Simulation summary

ordered In0.2Ga0.8As0.2Sb0.8 (Cm, #8), (0 1 0) face, t_film = 6.5 Å | DFT (PBEsol) | surface energy: 0.5 J/m2
Ag2AlBSe4 (I-4, #82), (1 0 0) face, t_film = 14.4 Å | PBEsol+D3(BJ) (remark: doubtful: it includes the strain energy of another functional's geometry) | surface energy: 0.9 J/m2
L12-ordered CoPt3, (1 1 1) face, t_film = 6.6 Å | MEAM (force field) | surface energy: 1.9 J/m2
Ga2AlNP2 (I-4m2, #119), (1 0 0) face, t_film = 7.3 Å | PET-OMat-S (machine-learned potential) | surface energy: 0.8 J/m2
trititanium aluminide (Ti3Al) (I4/mmm, #139), (1 0 0) face, t_film = 3.9 Å | PET-MAD-S 1.6 (machine-learned potential) | surface energy: 1.9 J/m2
YPd2ZnGa2 (P-3m1, #164), (11-20) face, t_film = 6.4 Å | r2SCAN meta-GGA | surface energy: 1.3 J/m2
PtPdTe2Se2 (P21/c, #14), (0 1 0) face, t_film = 16.3 Å | HSE06 hybrid DFT (remark: doubtful: it includes the strain energy of another functional's geometry) | surface energy: 0.2 J/m2
RhCo3Ni2Al6 (C2/m, #12), (0 0 1) face, t_film = 6.1 Å | HSE06 hybrid DFT (remark: doubtful: it includes the strain energy of another functional's geometry) | surface energy: 2.0 J/m2
Y3GeTe2 (Immm, #71), (1 0 0) face, t_film = 4.2 Å | DFT (PBEsol) | surface energy: 1.0 J/m2
TaNi2Al5 (I4/mmm), (100) surface, 9.8 Å film | HSE06 hybrid DFT (remark: doubtful: it includes the strain energy of another functional's geometry) | surface energy: 1.8 J/m2
BeHgZn2S4 (R3m, #160), (11-20) face, t_film = 3.8 Å | HSE06 hybrid DFT | surface energy: 0.2 J/m2
YRuO3 (Pnma), (001) surface, 10.2 Å film | DFT (PBEsol) | surface energy: 1.6 J/m2
CaZn2Al2 (P4/nmm, #129), (1 1 0) face, t_film = 8.3 Å | PET-OMat-S (machine-learned potential) | surface energy: 0.9 J/m2
PtSeTe (C2/m), (010) surface, 4.0 Å film | r2SCAN meta-GGA (remark: doubtful: it includes the strain energy of another functional's geometry) | surface energy: 0.6 J/m2
Ba2NiO4 (I4/mmm), (001) surface, 6.4 Å film | HSE06 hybrid DFT (remark: doubtful: it includes the strain energy of another functional's geometry) | surface energy: 0.3 J/m2
Ga4AlAs4Sb (R3m), (11-20) surface, 6.1 Å film | DFT-LDA (remark: doubtful: it includes the strain energy of another functional's geometry) | surface energy: 0.8 J/m2
NiAuSnBi (P3m1, #156), (11-20) face, t_film = 8.4 Å | HISS (remark: doubtful: it includes the strain energy of another functional's geometry) | surface energy: 0.8 J/m2
Pb3SnSe2Te2 (Cm, #8), (0 1 0) face, t_film = 8.8 Å | HSE06 hybrid DFT | surface energy: 0.2 J/m2
Y4AlCl5 (C2/m), (010) surface, 7.5 Å film | r2SCAN meta-GGA | surface energy: 0.7 J/m2
Y6Bi3TeSe2 (C2/m, #12), (0 1 0) face, t_film = 12.8 Å | HSE06 hybrid DFT (remark: doubtful: it includes the strain energy of another functional's geometry) | surface energy: 1.0 J/m2
TaNb4Ge3 (I4/mcm, #140), (1 0 1) face, t_film = 9.1 Å | DFT (PBEsol) | surface energy: 2.1 J/m2
Hf3PTe3 (P21/m, #11), (0 1 0) face, t_film = 3.8 Å | DFT (PBEsol) | surface energy: 1.0 J/m2
ordered In1.5Ga0.5NAs (Cm, #8), (0 1 0) face, t_film = 5.7 Å | r2SCAN meta-GGA | surface energy: 0.8 J/m2
Ru4Ir4Ni (I4/mmm, #139), (0 0 1) face, t_film = 3.8 Å | MACE-MPA-0 (machine-learned potential) | surface energy: 2.6 J/m2
Pb4SnSe2Te3 (Imm2, #44), (0 1 0) face, t_film = 12.6 Å | PET-OMat-S (machine-learned potential) | surface energy: 0.1 J/m2
Ag4Cu (C2/c, #15), (1 1 0) face, t_film = 8.7 Å | PET-MAD-S 1.6 (machine-learned potential) | surface energy: 1.1 J/m2
LaRuSn (C2/m), (001) surface, 9.9 Å film | HSE06 hybrid DFT (remark: doubtful: it includes the strain energy of another functional's geometry) | surface energy: 0.8 J/m2
Ag5F4Br (I4/m), (100) surface, 3.9 Å film | r2SCAN meta-GGA | surface energy: 0.4 J/m2
CrCuAl (P4/nmm, #129), (0 0 1) face, t_film = 8.4 Å | HSE12s (remark: doubtful: it includes the strain energy of another functional's geometry) | surface energy: 1.6 J/m2
CoCu5Al (I4mm, #107), (1 0 0) face, t_film = 6.5 Å | r2SCAN meta-GGA | surface energy: 1.7 J/m2
Hf2Ni2Zn3 (C2/m), (100) surface, 4.1 Å film | PET-OMat-S (machine-learned potential) | surface energy: 1.8 J/m2
ScSnTe (P4/nmm, #129), (1 0 0) face, t_film = 10.1 Å | DFT (PBEsol) | surface energy: 0.9 J/m2